Calculated properties

Crystal & Symmetry & System & Theory & Remark & Result \\
\hline
yttrium zirconium iridium oxide YZrIrO6 & P2_1/c & - & HSE06 & - & largest atomic moment 0.80 μB; magnetisation 0.00 T; lead of parallel spins over the best other order -27 meV per magnetic atom \\
tin niobium telluride Sn3NbTe5 & P1 & - & r²SCAN+rVV10 & the magnetic order is undecided & magnetic moment 0.09 μB/atom \\
Co2NiCu3As3 & P63/mmc & - & r²SCAN+rVV10 & the magnetic order is undecided & largest atomic moment 0.70 μB; magnetisation 0.00 T; size of the spin polarisation at Fermi level 0.00 %; lead of parallel spins over the best other order -1 meV per magnetic atom \\
intermetallic AuZn2Bi & P2_1/m & - & r²SCAN+rVV10 & - & formation energy -0.12 eV/atom \\
ScRhTiO6 & P312 & - & r²SCAN+U & - & density 4.86 g/cm³; energy above competing phases 102 meV/atom \\
cobalt nickel boride CoNi2B & Pnma & - & r²SCAN & - & bulk modulus 239 GPa \\
Ca2PbSnTeSe3 & R3m & - & r²SCAN+rVV10 & - & volume 28.3 Å³/atom \\
nickel gallium antimonide Ni3Ga2Sb4 & I4/mmm & - & r²SCAN+rVV10 & - & density 7.13 g/cm³; energy above competing phases 431 meV/atom; cohesive energy 3.40 eV/atom; states at Fermi level 0.42 per eV per atom \\
chromium niobium oxide CrNb6O4 & I4mm & - & r²SCAN & - & bulk modulus 200 GPa \\
MgMn3Te6 & P-31c & - & r²SCAN & - & volume 27.4 Å³/atom \\
manganese nitride Mn4N3 & Cmmm & - & r²SCAN & - & formation energy -0.56 eV/atom \\
magnesium vanadium oxide Mg3V2O8 & Cmce & - & the RPA on the bulk modulus (on r²SCAN's orbitals) & - & bulk modulus by the RPA 116 GPa \\
indium niobium fluoride InNbF8 & P-1 & - & r²SCAN+rVV10 & - & formation energy -3.13 eV/atom \\
niobium telluride Nb2Te3 & P6_3/mmc & - & r²SCAN+rVV10 & - & formation energy -0.44 eV/atom \\
MgZr3O4N2 & P1 & - & r²SCAN & - & magnetic moment 0.00 μB/atom \\
SbSe2 & C2/m & - & r²SCAN+rVV10 & - & density 5.27 g/cm³; cohesive energy 2.95 eV/atom \\
SrScO2 & P21/m & - & r²SCAN+rVV10 & - & volume 19.8 Å³/atom \\
PbGeTe2 & R3m & - & r²SCAN+rVV10 & - & magnetic moment 0.00 μB/atom \\
Ba9B60O20 & C2 & - & r²SCAN & - & bulk modulus 156 GPa \\
strontium titanium fluoride SrTiF6 & I4/m & - & the RPA on formation and cohesion (on r²SCAN's orbitals) & from hcp Ti & formation energy by the RPA -3.74 eV per atom \\
copper magnesium molybdenum nitride CuMgMo2N3 & P3m1 & - & r²SCAN & - & magnetic moment 0.00 μB/atom \\
magnesium cobalt iron oxide Mg3CoFe8O16 & I-42d & - & r²SCAN+U & - & bulk modulus 176 GPa \\
tungsten molybdenum nitride W2MoN5 & Cm & - & r²SCAN & - & formation energy -0.50 eV/atom \\
vanadium oxide VO & Pmmn & double counting: following, kelvin: 600 & PBEsol+DMFT at 600 K & - & magnetic ions' share of the states at the poorer edge of the gap by DMFT, taken as 0 if there is no gap or a wide band sets it 91 % \\
nickel beryllium phosphide NiBe3P2 & Pn-3m & - & r²SCAN & - & density 3.59 g/cm³; energy above competing phases 181 meV/atom; cohesive energy 4.01 eV/atom; states at Fermi level 0.01 per eV per atom \\
lithium magnesium rhodium hydride LiMgRhH6 & F-43m & - & r²SCAN & - & density 3.27 g/cm³; energy above competing phases -30 meV/atom; cohesive energy 2.94 eV/atom \\
copper iridium oxide Cu2IrO4 & Imma & - & r²SCAN & - & density 8.28 g/cm³; energy above competing phases 111 meV/atom; cohesive energy 4.49 eV/atom; states at Fermi level 0.49 per eV per atom \\
strontium niobium vanadium oxide SrNbVO6 & P2_12_12 & - & r²SCAN & - & formation energy -2.98 eV/atom \\
BaInAlSi & Ibca & - & r²SCAN & - & density 4.79 g/cm³; cohesive energy 3.56 eV/atom; states at Fermi level 0.058 per eV per atom \\
zinc oxide Zn3O2 & P3m1 & - & r²SCAN & - & volume 13.6 Å³/atom \\
iron tantalum oxide Fe6Ta4O19 & P-31m & (10-10) face & r²SCAN & - & ionization potential 6.47 eV \\
intermetallic Co2PtCu2 & Cmmm & double counting: fixed, bands: r2scan, kelvin: 600 & r²SCAN+DMFT at 600 K with a fixed double counting, paramagnetic & - & paramagnet's gap by DMFT 0.0 eV; paramagnet's largest lasting local moment along one axis by DMFT 0.81 μB; largest instantaneous local moment along one axis by DMFT 1.61 μB \\